Simulation summary

Within r2SCAN, the sodium americium fluoride Na₃AmF₆ (P2₁/c) is found to have a mean atomic volume of 15 A^3/atom.
Within r2SCAN, the titanium niobium boride Ti₃Nb₂B₆ (Cmmm) is found to have a mean atomic volume of 10 A^3/atom.
intermetallic VZn₁₃ (C2/m) was studied in r2SCAN, where its mean atomic volume equals 15 A^3/atom.
Within r2SCAN, intermetallic YAuGa₅ (P4/mmm) is found to have a mean atomic volume of 19 A^3/atom.
the potassium magnesium beryllium fluoride KMgBe₂F₈ (P1̄) was studied in r2SCAN, where its mean atomic volume equals 12 A^3/atom.
Within r²SCAN+rVV10, TlTcH₂Br₈ (C2/m) is found to have a mean atomic volume of 27 A^3/atom.
Within r²SCAN+rVV10, C₁₃H₁₀BrNO₂ (P1̄) is found to have a mean atomic volume of 10 A^3/atom.
Within r2SCAN, Rb3Li2YF9 (P-3m1) is found to have a mean atomic volume of 15 A^3/atom.
Within r2SCAN, La2Au3Si (Pmm2) is found to have a mean atomic volume of 24 A^3/atom.
Within r²SCAN+rVV10, C₁₂H₁₆AgClN₄O₆ (P4̄2₁c) is found to have a mean atomic volume of 11 A^3/atom.
Within r²SCAN+rVV10, the sodium uranium telluride Na₄UTe₅ (I4/m) is found to have a mean atomic volume of 31 A^3/atom.
C₁₂H₁₂CuN₈ (P1̄) was studied in r²SCAN+rVV10, where its mean atomic volume equals 10 A^3/atom.
CuSeO₄ (P1̄) was studied in r2SCAN, where its mean atomic volume equals 14 A^3/atom.
Within r2SCAN, RbLuMo2O8 (P-3m1) is found to have a mean atomic volume of 19 A^3/atom.
La3Au2 (P4/mbm) was studied in r2SCAN, where its mean atomic volume equals 29 A^3/atom.
Within r2SCAN, intermetallic VPd₁₂Sn₃ (P4/mmm) is found to have a mean atomic volume of 16 A^3/atom.
Within r2SCAN, La4Cu3Zn (Pmm2) is found to have a mean atomic volume of 25 A^3/atom.
V9Mn4Ru11 (Cmmm) was studied in r2SCAN, where its mean atomic volume equals 14 A^3/atom.
Within r2SCAN, intermetallic Zr₅Al (Cm) is found to have a mean atomic volume of 22 A^3/atom.
Within r2SCAN, intermetallic Mg₅PdIn₂ (I4/mmm) is found to have a mean atomic volume of 20 A^3/atom.
intermetallic AgAu₅Zn₈ (I4̄) was studied in r2SCAN, where its mean atomic volume equals 16 A^3/atom.
Within r²SCAN+rVV10, C₉H₁₂N₄S₂ (Fdd2) is found to have a mean atomic volume of 10 A^3/atom.
Within r2SCAN, intermetallic Hf₂RuAu₆ (C2/m) is found to have a mean atomic volume of 18 A^3/atom.
Within r2SCAN, the neptunium hydride NpH₃ (Cmc2₁) is found to have a mean atomic volume of 10 A^3/atom.
Within r2SCAN, intermetallic Sr₂Pd₅Au₅ (Pmmm) is found to have a mean atomic volume of 20 A^3/atom.
Within r²SCAN+rVV10, the lithium silver osmium chloride Li₂AgOsCl₈ (P1̄) is found to have a mean atomic volume of 22 A^3/atom.
Within r²SCAN+rVV10, Mg₂GeBr₆ (P3̄1m) is found to have a mean atomic volume of 28 A^3/atom.
Within r2SCAN, intermetallic ZrTa₂Al (P4mm) is found to have a mean atomic volume of 19 A^3/atom.
Within r2SCAN, intermetallic Ag₃Au₂Zn₉ (C2/m) is found to have a mean atomic volume of 16 A^3/atom.
intermetallic WPtAu (P4/nmm) was studied in r2SCAN, where its mean atomic volume equals 16 A^3/atom.
Sc3Ni20B6 (Fm-3m) was studied in r2SCAN, where its mean atomic volume equals 10 A^3/atom.
Within r2SCAN, intermetallic LaVFe₁₁ (Imm2) is found to have a mean atomic volume of 14 A^3/atom.